Computed values

crystal & case & method & remark & result \\
\hline
free-standing (111) slab of polar orthorhombic (Pca21) ZrO₂ with 6 cation layers & polar axis c, with 1 × (OH⁻ added on the positive face and H⁺ added on the negative face), doped with 2 N for O and 1 O vacancy per 46 Å² cell, dopants in the outermost cation layer at the polarization's negative face & LDA on r²SCAN+rVV10 geometries & not checked against measurements; includes a lasting rearrangement of the host & solution energy (taking up NH3 and giving off H2O) 2.414 eV per N \\
free-standing (001) slab of polar orthorhombic (Pca21) Hf₀.₅Zr₀.₅O₂ with 6 cation layers & polar axis c, Hf and Zr in alternate planes, 1×2 cell, with 2 × (OH⁻ added on the positive face and H⁺ added on the negative face), doped with 1 N for O and 1 F for O per 53 Å² cell, dopants in the middle layers & PBEsol on r²SCAN+rVV10 geometries & not checked against measurements & solution energy (taking up HF and NH3 and giving off H2O) 1.661 eV per N \\
unsupported 7-cation-layer slab model of the (0001) surface of α-Al₂O₃ (corundum, R-3c) & indexed on a 4.8 × 4.8 × 13.0 Å cell, 2×2 cell, bare, doped with 2 N for O and 1 O vacancy per 78 Å² cell, dopants in the middle layers & PBEsol on r²SCAN+rVV10 geometries & not checked against measurements & solution energy (taking up NH3 and giving off H2O) 4.379 eV per N; magnitude of the change on doping in the vacuum-level step 0.01 eV \\